DFT results

beta-SnSe in Cmcm, No. 63, biaxial ε$_{∥}$ = -1.5%, (001) plane / DFT-HSE06 / electron effective mass m* 0.17 m0
RuO$_{4}$ (ruthenium oxide) in C2/c, No. 15, biaxial ε$_{∥}$ = -1%, (001) plane / r2SCAN+D3(BJ) / electron effective mass m* 2.41 m0
monoclinic ZrO2 in P21/c, +4.5% shear strain between [100] and [010] / vdW-DF2 / electron effective mass m* 2.30 m0
GaAl$_{4}$SbAs$_{4}$ in Imm2, No. 44 / DFT-r2SCAN / electron effective mass m* 0.34 m0
InB2N3 in P63/m, at 3 GPa / rVV10 / electron effective mass m* 0.28 m0
tetragonal KNbO$_{3}$, [110]–[001] shear strain: +1.8% / DFT-r2SCAN (remark: doubtful: the cells may differ in a second way, such as a distortion that only some of them made, so their differences needn't come from the stated change) / electron effective mass m* 0.54 m0
AgBGeS$_{4}$ in I$\bar{4}$, No. 82 / DFT-PBEsol / electron effective mass m* 0.38 m0
PbCdSe2 in P63mc, -1.5% uniaxial strain along [11-20] / DFT (LDA) (remark: doubtful) / electron effective mass m* 0.24 m0
Ca$_{2}$AuO$_{2}$Cl in R$\bar{3}$m, No. 166 / DFT-PBEsol / electron effective mass m* 0.54 m0
SrZnSSe in R3m, No. 160 / LDA+U / electron effective mass m* 0.14 m0
CdZrF$_{6}$ (cadmium zirconium fluoride) in Cmme, No. 67 / mBJ (remark: doubtful) / electron effective mass m* 8.89 m0
SrAg$_{2}$Te$_{2}$ (strontium silver telluride) in C2/c, No. 15 / DFT-r2SCAN / electron effective mass m* 0.23 m0